## A15 V3Si
r2SCAN meta-GGA results
remark: the magnetic order is undecided
largest atomic moment: 0.18 μB
magnetisation: 0.17 T
size of the spin polarisation at Fermi level: 32 %
lead of parallel spins over the best other order: 4 meV per magnetic atom

## orthorhombic VW [Cmmm]
r2SCAN meta-GGA results
shear modulus: 81 GPa
Young's modulus: 220 GPa

## Cu3SI2 [Imm2]
Ziman's formula (on r2SCAN's electron-phonon coupling, with PBEsol's spin-orbit correction) results
rise of the phonon-limited resistivity with temperature at 300 K in r2SCAN, with any correction for spin-orbit coupling: 0.349 % per K

## tetragonal Pd3Te [I-4]
r2SCAN+rVV10 results
volume: 17.2 Å³ per atom

## L10 TiAl
r2SCAN meta-GGA results
ratio of the second-greatest to the greatest of the three principal plasma energies: 1
share of sunlight that a flat surface absorbs: 43 %
transmittance of daylight through a film 200 nm thick: 0.00 %
plasmonic quality −ε1/ε2 at 555 nm: 0.00
reflectance at 555 nm: 50 %
contrast of the reflectance between polarisations at 555 nm: 1 points

## GeSbTe3 [R3m]
vdW-DF-cx results
net moment: 0.00 μB per atom

## TaMn3 [Fm-3m], j: 0.9, double counting: fixed, bands: r2scan, kelvin: 600
r2SCAN+DMFT at 600 K with J = 0.9 eV and a fixed double counting, paramagnetic, with an assumed rate for phonons results
paramagnet's resistivity at 600 K by DMFT: 96 μΩ cm
paramagnet's Seebeck coefficient at 600 K by DMFT: 9 μV/K

## defect chalcopyrite ZnGa2S4
r2SCAN+rVV10 results
lattice thermal conductivity along a at 300 K by the Boltzmann equation in r2SCAN: 13.30 W/(m K)
lattice thermal conductivity along b at 300 K by the Boltzmann equation in r2SCAN: 13.30 W/(m K)
lattice thermal conductivity along c at 300 K by the Boltzmann equation in r2SCAN: 17.59 W/(m K)
free path beyond which half of the heat is carried at 300 K by the Boltzmann equation in r2SCAN: 160.1 nm
mean lattice thermal conductivity with one isotope of each element at 300 K by the Boltzmann equation in r2SCAN: 15.23 W/(m K)
share of the heat-carrying phonons' scattering that is by four-phonon collisions at 300 K by the Boltzmann equation in r2SCAN: 7.0 %

## hexagonal MnFeAl [P63/mmc]
r2SCAN, from the elastic constants results
longitudinal sound speed of a polycrystal: 6.70 km/s
shear sound speed of a polycrystal: 3.97 km/s
Debye temperature from the elastic constants: 547 K

## orthorhombic SrNbO3
r2SCAN meta-GGA results
root-mean-square Fermi velocity: 6.67 10⁵ m/s
plasma frequency along a: 4.69 eV
plasma frequency along b: 4.76 eV
plasma frequency along c: 4.68 eV

## Ti5Al2C3 MAX phase, (01-15) surface
r2SCAN meta-GGA results
surface energy: 2.24 J/m²

## orthorhombic GaNb3O9 [Pmma]
r2SCAN meta-GGA results
volume: 12.1 Å³ per atom

## monoclinic Ca7Ge3N2 [C2/m]
r2SCAN meta-GGA results
energy of formation: -0.86 eV per atom

## trigonal BaLa2O2 [P-3m1]
r2SCAN meta-GGA results
volume: 24.1 Å³ per atom

## rhombohedral Zr5In2C3 [R-3m]
phonons alone in r2SCAN, at 300 K results
mean free path of electrons at 300 K in r2SCAN, with any correction for spin-orbit coupling: 12.9 nm
phonon-limited resistivity at 300 K in r2SCAN, with any correction for spin-orbit coupling: 18.82 μΩ cm

## monoclinic FeSbTe [P21/c]
HSE06 hybrid DFT results
calculated band gap: 0.73 eV

## rhombohedral Y3VO6 [R-3]
r2SCAN+U+rVV10 results
density: 5.09 g/cm³
energy above competing phases: 30 meV/atom

## trigonal Mg4Mo2O9 [P-3c1]
HSE06 hybrid DFT results
calculated band gap: 1.47 eV

## AlB2-type YB2 [P6/mmm]
r2SCAN meta-GGA results
contrast of the reflectance between polarisations at 250 nm: 8 points

## tetragonal La2TcFeSi2 [P-4m2]
r2SCAN meta-GGA results
energy of formation: -0.54 eV per atom

## trigonal Mn2Co3Si [P-3m1]
r2SCAN meta-GGA results
bulk modulus: 227 GPa

## monoclinic Pb2Ti3O8 [C2/m]
r2SCAN+rVV10 with the gap of HSE06, with independent particles results
film's extinction coefficient k at 365 nm: 0.01
film's refractive index n at 365 nm: 2.73

## triclinic Li3V5O10 [P-1]
r2SCAN+U results
energy of formation: -2.45 eV per atom

## cubic BaInO3 [Pm-3m], (100) surface
r2SCAN meta-GGA results
surface energy: 0.95 J/m²